Simulation summary

- Nb2RhAu in P4/mmm: r²SCAN width of the energy range where the principal components of Re ε differ in sign 0.00 eV, mean ε2 over 800–2500 nm (interband only, no Drude term) 50
- AuZn6Ga in P-1: r²SCAN width of the energy range where the principal components of Re ε differ in sign 0.00 eV, mean ε2 over 800–2500 nm (interband only, no Drude term) 41
- YAg2Al2 in I4/mmm: r²SCAN width of the energy range where the principal components of Re ε differ in sign 0.00 eV, mean ε2 over 800–2500 nm (interband only, no Drude term) 22
- Ni3Zn in C2/m: r²SCAN width of the energy range where the principal components of Re ε differ in sign 0.00 eV, mean ε2 over 800–2500 nm (interband only, no Drude term) 37
- Sr2PtAl7 in P-4m2: r²SCAN width of the energy range where the principal components of Re ε differ in sign 0.00 eV, mean ε2 over 800–2500 nm (interband only, no Drude term) 27
- CaBi3 in Cmcm: r2SCAN+rVV10 width of the energy range where the principal components of Re ε differ in sign 0.00 eV, mean ε2 over 800–2500 nm (interband only, no Drude term) 48
- AlB2-type YB2 in P6/mmm: r²SCAN width of the energy range where the principal components of Re ε differ in sign 0.00 eV, mean ε2 over 800–2500 nm (interband only, no Drude term) 1.2
- YPt2Sn2 in P4/nmm: r²SCAN width of the energy range where the principal components of Re ε differ in sign 0.00 eV, mean ε2 over 800–2500 nm (interband only, no Drude term) 22